Within hybrid DFT (HSE06), the Si–Nb complex (Si<sub>Hf</sub>–Nb<sub>Hf</sub>) in monoclinic hafnia (net spin moment: 1 μB for charge 0, 2 μB for charge -1, metastable defect configuration for charge 0) (remark: such barriers missed their lab check, and real ones can be far lower) is found to have a classical barrier to electron trapping by the defect in charge state 0, from configuration-coordinate curves of 0.08 eV and a non-radiative electron-capture barrier by Marcus theory, starting from charge state 0 of 0.07 eV.

A substitutional Re impurity at the Cd site (Re<sub>Cd</sub>) in cadmium telluride (CdTe) (total magnetization (μB): 1 for q = +2, 0 for q = +1) was studied in DD-r2SCAN (remark: such barriers missed their lab check, and real ones can be far lower), where its classical barrier to electron trapping by the defect in charge state +2, from configuration-coordinate curves equals 1.43 eV, its non-radiative electron-capture barrier by Marcus theory, starting from charge state +2 equals 1.94 eV, its classical hole capture barrier at charge +1 from the configuration coordinate diagram equals 0.12 eV and its Marcus-theory energy barrier to hole capture, initial charge +1 equals 0.09 eV.

Within hybrid DFT (HSE06), the C–N complex (C<sub>i</sub>–N<sub>Si</sub>) in silicon (Si) (total magnetization (μB): 0 for q = +1, 1 for q = 0) (remark: the carrier changes its orbital on the way; such barriers missed their lab check, and real ones can be far lower) is found to have a classical hole capture barrier at charge 0 from the configuration coordinate diagram of 0.07 eV and a Marcus-theory energy barrier to hole capture, initial charge 0 of 0.07 eV.

Within hybrid DFT (HSE06), the Si–N complex (Si<sub>Ga</sub>–N<sub>O</sub>) in IGZO (InGaZnO<sub>4</sub>) in No. 10 (ordered-cation model, O site with local environment Ga×2, Zn×2, mean 2.03 Å, N↑ − N↓ equivalent to 1 μB at q = +1 and 0 μB at q = 0) (remark: such barriers missed their lab check, and real ones can be far lower) is found to have a classical barrier to electron trapping by the defect in charge state +1, from configuration-coordinate curves of 0.01 eV, a non-radiative electron-capture barrier by Marcus theory, starting from charge state +1 of 0.02 eV, a classical hole capture barrier at charge 0 from the configuration coordinate diagram of 0.06 eV and a Marcus-theory energy barrier to hole capture, initial charge 0 of 0.02 eV.